Simulation summary

Compound; Symmetry; System; Functional; Remark; Result
reaction Ru(CH2CHCHCH2)(PhEt)* → Ru(CH2CHCHCH)(PhEt)* + H* on Ru(10-15) precovered with 5.9 CO per nm²; -; 1.69 nm² cell, PhEt: ethylbenzene; RPBE//rev-vdW-DF2; any barrier to entering the layer is left out; energy of the transition state relative to the gas-phase reactant 0.73 eV
clean (-111) face of HfO2 in the monoclinic phase; -; "Cl atom (bonded to Mo, and to Hf of the surface; Cl-Mo 2.69 Å, Cl-surface Hf 2.54 Å) of intact adsorbed MoOCl4, adsorbed at an areal density of 0.76/nm²"; PBEsol ΔSCF on r2SCAN+rVV10 geometries; not checked against measurements; core-level Cl 2p3/2 binding-energy shift (relative to Cl bonded to Mo in gaseous MoOCl4) -2.28 eV
the reaction Rh(C2H4)2(Cp)* + O* → Rh(cyclo[CCHCHCHCH])(C2H4)2* + OH* on Rh(100); -; -; harmonic transition-state theory on r2SCAN+rVV10//rev-vdW-DF2; "the same calculation in rev-vdW-DF2 missed its lab check on barriers; an adsorbate's ring lies on the surface, and has nearly left its metal"; "log10 of the forward rate constant in s⁻¹ (200 °C, per site at unit coverages) 0.9; log10 of the forward rate constant in s⁻¹ (300 °C, per site at unit coverages) 2.8; log10 of the forward rate constant in s⁻¹ (400 °C, per site at unit coverages) 4.2; log10 of the backward rate constant in s⁻¹ (300 °C, per site at unit coverages) -2.0"
gas-phase conversion of Al(CH3)2Cl to Al(CH3)2(PH2) via protonolysis by PH3 with release of HCl; -; -; CCSD(T)//ωB97X-D3(BJ); "the same calculation in ωB97M-V missed its lab check on activation energies; the saddle lies below the separated products"; activation enthalpy at 298 K (from separated reactants, singlet path) 110.2 kJ/mol
Si0.5Ge0.5(001)-(2×1) at the Si in-plane lattice parameter (ε = −2.0%), otherwise clean; -; "reaction SnH2* → SnH* + H* (decomposition of an adsorbed fragment; the group's H moves to a surface Si atom that is two bonds from its site) bridging the two atoms of one dimer (Si and Si), cell cross-section 2.36 nm² parallel to the surface"; HSE06-D3(BJ)//r2SCAN+rVV10; "not checked against measurements; one random arrangement of the alloy"; reaction energy -0.59 eV
amorphous Al2O3 with a surface fluorine density of 7.2 nm⁻²; -; "surface O atom (bonded to 3 Al; 3.7 Å below the adsorbate-free surface's top heavy atom) beside intact adsorbed AlMe2(OiPr), adsorbed at an areal density of 0.90/nm²"; r2SCAN on r2SCAN+rVV10 geometries; "one small patch, and a learned potential made the glass; the surface is metastable, as it has a lower form; a bond of the surface opens"; "Bader charge of O (ground state) -1.66 e; Bader charge of O (with the core hole, counting its charge) -0.95 e"
interstitial H near the interface of HfO2/SiO2 on Si(110); -; 3.4 Å into the Si from interface 1, the upper (110) face of Si against SiO2, bonded to 2 Si at charge +1, bonded to 1 Si at charge -1; r2SCAN; "one site in one model; its depth differs with its charge; the same calculation in HSE06 missed its lab check"; effective correlation energy U (charge 0) 0.12 eV
threefold-coordinated Ga with a dangling bond, bonded to two Sb and one O, near the interface of Al2O3 on the Ga-terminated GaSb(001) surface; -; d = 0.0 Å into GaSb, measured from interface 1 (Al2O3 on the upper, cation-terminated (001) face of GaSb); HSE06; "one site in one model; a metastable level; this method failed its lab check on Si and SiC"; "transition level below conduction band of GaSb (+1/0) 0.11 eV; transition level above valence band of amorphous Al2O3 (+1/0) 3.52 eV; transition level below conduction band of amorphous Al2O3 (+1/0) 1.91 eV; transition level below conduction band of GaSb (0/-1) 0.27 eV"
4-atom Mn nanocluster on β-Si3N4(10-10) whose surface holds 4.5 NH2 and 4.5 NH per nm²; -; most stable isomer not lying flat on the surface; r2SCAN+rVV10; "may include a change of the surface itself; its magnetic state differs between methods"; "shortest Mn-Mn distance within the cluster 2.63 Å; shortest distance to a surface N atom 2.16 Å; net Bader charge on the cluster 0.11 e; net Hirshfeld spin moment on the cluster 17.9 μB; adhesion energy against the free cluster frozen in this shape (positive if bound) 2.13 eV"
Si(100)-(2×1), with one NH2 and one H on each dimer, and every NH2 on the same side of the row; -; band of the antisymmetric N-H stretch of NH2 bonded to Hf and Si (one mode per cell) at the reacting site after the step N-H* + Hf(NEtMe)4 → N-Hf(NEtMe)3* + HNEtMe, 1.2 nm² cell; r2SCAN+rVV10; the product may have lower forms; "mean length of the stretching bonds 1.021 Å; Cartesian force constant between the bond's two atoms (along the bond) 38.7 eV/Å²"
cubic diamond (C); -; Ni_C, charge +1, spin 1/2, about C2v symmetry, nucleus: C with 3 C at 1.47 to 1.52 Å and 1 Ni at 1.75 Å, 1.75 Å from the atom with the most spin, mean of 2 alike; HSE06; -; "isotropic ¹³C hyperfine coupling a 42.8 MHz; axial ¹³C hyperfine coupling b (A∥ = a + 2b) 30.3 MHz; net spin on the atom (in its Voronoi cell) 0.238 electrons; net s spin on the atom (in its PAW sphere) 0.011 electrons; net p spin on the atom (in its PAW sphere) 0.158 electrons"
α-cristobalite SiO2(101) with 4.9 single silanols per nm²; -; reaction O-H* + SiMe4 → O-SiMe3* + CH4 (first ligand exchange), 1.63 nm² cell; HSE06-D3(BJ)//r2SCAN+rVV10; r2SCAN+rVV10 missed its lab check on barriers; "activation barrier (from the adsorbed state) 1.91 eV; transition-state energy (relative to the separated reactants) 1.42 eV; reverse barrier (from the adsorbed products) 3.23 eV; overall barrier (largest rise from any state to a later one, desorption included) 1.91 eV"
amorphous InGaZnO4 with 6.9 OH/nm²; -; band of the antisymmetric Zn-O stretch of O bonded to Hf and two Zn (one mode per cell) at the reacting site after the step O-H* + O-HfCl3* → (O)2HfCl2* + HCl (earlier: HfCl4 binds at O-H and loses Cl as HCl), cell covering 1.2 square nanometres; PBEsol; "one small patch, and a learned potential made the glass; the product may have lower forms"; mean length of the stretching bonds 1.961 Å
monoclinic ZrO2; -; Ti_Zr–N_O, ground-state configuration in each charge state; HSE06; "the supercell may bias an open shell's anisotropy; a charge isn't stable at this strain; not checked against measurements"; "change in formation energy at a hydrostatic volume change of +1.5% (charge +2, Fermi level at the valence band top) 38 meV; change in formation energy at +2% biaxial strain in the (001) plane (charge +2, Fermi level at the valence band top) 168 meV"
reaction SiH4* + F* → SiH3* + HF* on Ru/Si-terminated CsCl-type RuSi(110) precovered with 12.3 F per nm²; -; 0.97 nm² of surface per periodic cell; r2SCAN+rVV10//rev-vdW-DF2; "the same calculation in rev-vdW-DF2 missed its lab check on clean surfaces' barriers; the surface itself rearranges; the layer rearranges into a lower form than its reference; an adsorbed state may be short-lived; only a state on top of the layer, and a chemisorbed one may have been missed; it may split as it lands; the layer has a lower arrangement that the search missed; may include a further rebuilding of the surface"; activation barrier from the separately adsorbed reactants 1.15 eV
amorphous Ga-Zn-O with Ga:Zn = 1:1; -; Zn atom (bonded to 4 O at 1.90 to 2.15 Å), pristine, quenched model 3; r2SCAN; "such values missed their lab check; a learned potential made the glass"; "quadrupole coupling C_Q of ⁶⁷Zn -28.7 MHz; field-gradient asymmetry η 0.88"
HCOOH* decomposition to CHOH* and O* on the (110) face of molybdenum carrying 2.3 acetylacetonate groups per square nanometer; -; 1.75 nm² cell, acac: acetylacetonate; r2SCAN+rVV10//rev-vdW-DF2; "the same calculation in rev-vdW-DF2 missed its lab check on clean surfaces' barriers; the layer has a lower arrangement that the search missed; any barrier to entering the layer is left out"; energy of the transition state relative to the gas-phase reactant -1.20 eV
gaseous Si(NH2)(NMe2); -; name: amido(dimethylamido)silicon; binary-encounter-Bethe (BEB) theory on G0W0 levels//ωB97X-D3(BJ); not checked against measurements; "total electron-impact ionization cross section at 70 eV 15.0 Å²; total electron-impact ionization cross section at 100 eV 14.4 Å²; total electron-impact ionization cross section at 200 eV 11.2 Å²; total electron-impact ionization cross section at 500 eV 6.48 Å²; total electron-impact ionization cross section at 1000 eV 3.90 Å²"
a free-standing (100) film of 4 cation layers cut from polar orthorhombic (Pca21) Hf0.5Zr0.5O2; -; polar axis c, Hf and Zr in alternate planes, with 2 H2O taken up on each face per 26 Å² cell; r2SCAN+rVV10; not checked against measurements; energy relative to the bulk monoclinic (P21/c) phase and free H2O at 0 K 9.9 meV per cation
Dy2O3; No. 206; Cl_i, μi = μi(pure element) for every species; HSE06; "a lower state may be missing; the guest's 4f shell is frozen; not checked against measurements"; formation energy with Fermi level at valence band top (charge +2) 1.40 eV
Cu2O; Pn-3m; interstitial H, net spin 0 μB at charge +1 and 1 μB at charge 0, in a metastable form at charge 0; DD-r2SCAN; "one vibration describes it poorly; from an extrapolated curve; such barriers missed their lab check, and real ones can be far lower"; "classical capture barrier from the configuration-coordinate curves (electron capture at charge +1) 0.07 eV; Marcus capture barrier (electron capture at charge +1) 0.02 eV; Marcus capture barrier (hole capture at charge 0) 0.10 eV"
4H-SiC; -; C_i–Sc_Si, 4H polytype, charge 0, spin 1/2, on the quasi-cubic site of Si, about Cs symmetry, nucleus: C with 1 C at 1.29 Å, 1 Si at 1.75 Å and 1 Sc at 2.18 Å, part of the defect, 1.29 Å from the atom with the most spin; PBEsol on HSE06 geometries; -; "isotropic ¹³C hyperfine coupling a 23.1 MHz; axial ¹³C hyperfine coupling b (A∥ = a + 2b) 20.2 MHz; net spin on the atom (in its Voronoi cell) 0.217 electrons"
(21-34) twin GB in TaN (WC prototype); -; -; r2SCAN + Landauer transport; "this method missed its lab check on pure metals' clean boundaries; a lower structure may exist; sensitive to the cell, as the crystal has few channels"; "specific resistance 122 fΩ m²; mean electron reflection probability 77.5 %; Landauer conductance per area 0.006338 ×10¹⁵ S/m²"
MgO; -; Ti_Mg–Sc_Mg, charge 0, spin 3/2, about C2v symmetry, nucleus: Sc with 6 O at 2.12 to 2.22 Å, part of the defect, 2.71 Å from the atom with the most spin; DD-PBE0 on HSE06 geometries; "transition-metal guests' couplings missed their lab check; the orbital term is left out, and may be large"; "isotropic ⁴⁵Sc hyperfine coupling a -4.37 MHz; axial ⁴⁵Sc hyperfine coupling b (A∥ = a + 2b) 6.22 MHz"